DFT results

Crystal, Symmetry, Theory, Result
Tl3PaPu3S8, R-3m, r2SCAN+rVV10 shifted to the HSE06 gap, refractive index at 589 nm (E ⊥ c) 2.75; refractive index at 589 nm for light polarized along c 2.46
Ag2AuZn, P4/mmm, r2SCAN, ρ × λ (worst axis) 9.54 ×10⁻¹⁶ Ω m²